DFT results

| Crystal | System | Functional | Remark | Result |
|---|---|---|---|---|
| Be–Pt pair (neutral atoms, isolated) | lowest-lying state found, measured from the free-atom dissociation limit | scalar-relativistic ωB97M-V | not checked against measurements; lacks spin-orbit coupling, which matters here | interaction energy (0.7 Å apart) 165.7 eV; interaction energy (0.8 Å apart) 99.62 eV; interaction energy (0.9 Å apart) 60.42 eV; interaction energy (1 Å apart) 35.92 eV; interaction energy (1.1 Å apart) 20.75 eV; interaction energy (1.2 Å apart) 11.33 eV |
| N–Ru pair (neutral atoms, isolated) | lowest-lying state found, measured from the free-atom dissociation limit | scalar-relativistic r2SCAN | not checked against measurements | interaction energy (1 Å apart) 27.24 eV; interaction energy (1.1 Å apart) 12.13 eV; interaction energy (1.2 Å apart) 3.537 eV; interaction energy (1.3 Å apart) -1.223 eV; interaction energy (1.4 Å apart) -3.631 eV |
| isolated neutral Ge–Ge diatomic system | lowest-lying state found, measured from the free-atom dissociation limit | scalar-relativistic PBE0 | not checked against measurements | interaction energy (0.6 Å apart) 898.0 eV; interaction energy (0.7 Å apart) 528.3 eV; interaction energy (0.8 Å apart) 297.7 eV; interaction energy (0.9 Å apart) 171.5 eV; interaction energy (1 Å apart) 102.7 eV; interaction energy (1.1 Å apart) 63.29 eV |
| He–As pair (neutral atoms, isolated) | lowest-lying state found, measured from the free-atom dissociation limit | scalar-relativistic PBE0 | not checked against measurements | interaction energy (0.07 Å apart) 8023.9 eV; interaction energy (0.1 Å apart) 4704.3 eV; interaction energy (0.125 Å apart) 3282.5 eV; interaction energy (0.15 Å apart) 2391.0 eV; interaction energy (0.2 Å apart) 1368.5 eV; interaction energy (0.25 Å apart) 843.3 eV |
| P–Ag pair (neutral atoms, isolated) | lowest-lying state found, measured from the free-atom dissociation limit | scalar-relativistic CCSD(T) | not checked against measurements | interaction energy (2 Å apart) -0.812 eV; interaction energy (2.2 Å apart) -1.441 eV |
| an isolated pair of neutral Ba atoms | lowest electronic state found, relative to the separate atoms | scalar-relativistic ωB97M-V | not checked against measurements | interaction energy (1.4 Å apart) 95.51 eV; interaction energy (1.5 Å apart) 69.70 eV; interaction energy (1.6 Å apart) 50.09 eV; interaction energy (1.8 Å apart) 26.47 eV; interaction energy (2 Å apart) 13.93 eV; interaction energy (2.2 Å apart) 7.292 eV |
| an isolated pair of neutral Co and Pd atoms | lowest electronic state found, relative to the separate atoms | scalar-relativistic PBE0 | not checked against measurements | interaction energy (1.3 Å apart) 28.43 eV; interaction energy (1.4 Å apart) 17.34 eV; interaction energy (1.5 Å apart) 10.08 eV; interaction energy (1.6 Å apart) 5.464 eV; interaction energy (1.8 Å apart) 0.716 eV; interaction energy (2 Å apart) -1.185 eV |
| Cl–Kr pair (neutral atoms, isolated) | lowest-lying state found, measured from the free-atom dissociation limit | scalar-relativistic r2SCAN | not checked against measurements | interaction energy (1.1 Å apart) 83.29 eV; interaction energy (1.2 Å apart) 55.40 eV; interaction energy (1.3 Å apart) 37.32 eV; interaction energy (1.4 Å apart) 25.74 eV; interaction energy (1.5 Å apart) 18.26 eV; interaction energy (1.6 Å apart) 12.76 eV |
| an isolated pair of neutral H and Mo atoms | lowest electronic state found, relative to the separate atoms | scalar-relativistic PBE0 | not checked against measurements | interaction energy (0.05 Å apart) 8004.4 eV; interaction energy (0.07 Å apart) 5010.8 eV; interaction energy (0.1 Å apart) 2933.9 eV; interaction energy (0.125 Å apart) 2036.2 eV; interaction energy (0.15 Å apart) 1478.0 eV; interaction energy (0.2 Å apart) 861.2 eV |
| B–Bi pair (neutral atoms, isolated) | lowest-lying state found, measured from the free-atom dissociation limit | scalar-relativistic r2SCAN | not checked against measurements | interaction energy (0.5 Å apart) 709.5 eV; interaction energy (0.6 Å apart) 406.8 eV; interaction energy (0.7 Å apart) 240.4 eV |
| an isolated pair of neutral Y and Ta atoms | lowest electronic state found, relative to the separate atoms | scalar-relativistic MP2 | not checked against measurements | interaction energy (0.9 Å apart) 355.3 eV; interaction energy (1 Å apart) 219.0 eV |
| He–Au pair (neutral atoms, isolated) | lowest-lying state found, measured from the free-atom dissociation limit | scalar-relativistic ωB97M-V | not checked against measurements | interaction energy (2.4 Å apart) 0.149 eV; interaction energy (2.6 Å apart) 0.078 eV; interaction energy (2.8 Å apart) 0.038 eV |
| S–Cu pair (neutral atoms, isolated) | lowest-lying state found, measured from the free-atom dissociation limit | scalar-relativistic CCSD(T) | not checked against measurements | interaction energy (0.6 Å apart) 505.9 eV; interaction energy (0.7 Å apart) 278.0 eV; interaction energy (0.8 Å apart) 157.1 eV; interaction energy (0.9 Å apart) 92.81 eV; interaction energy (1 Å apart) 56.97 eV; interaction energy (1.1 Å apart) 35.68 eV |
| Ni–Kr pair (neutral atoms, isolated) | lowest-lying state found, measured from the free-atom dissociation limit | scalar-relativistic ωB97M-V | not checked against measurements | interaction energy (0.25 Å apart) 10282.0 eV; interaction energy (0.3 Å apart) 6795.1 eV; interaction energy (0.35 Å apart) 4488.0 eV; interaction energy (0.4 Å apart) 3088.5 eV; interaction energy (0.45 Å apart) 2215.3 eV; interaction energy (0.5 Å apart) 1621.3 eV |
| He–Ag pair (neutral atoms, isolated) | lowest-lying state found, measured from the free-atom dissociation limit | scalar-relativistic ωB97M-V | not checked against measurements | interaction energy (0.3 Å apart) 829.4 eV; interaction energy (0.35 Å apart) 573.1 eV; interaction energy (0.4 Å apart) 402.7 eV; interaction energy (0.45 Å apart) 288.2 eV; interaction energy (0.5 Å apart) 210.4 eV; interaction energy (0.6 Å apart) 118.6 eV |
| As–Ir pair (neutral atoms, isolated) | lowest-lying state found, measured from the free-atom dissociation limit | scalar-relativistic CCSD(T) | not checked against measurements; lacks spin-orbit coupling, which matters here | interaction energy (1 Å apart) 199.3 eV; interaction energy (1.1 Å apart) 124.6 eV; interaction energy (1.2 Å apart) 76.46 eV; interaction energy (1.3 Å apart) 45.92 eV; interaction energy (1.4 Å apart) 26.59 eV; interaction energy (1.5 Å apart) 14.32 eV |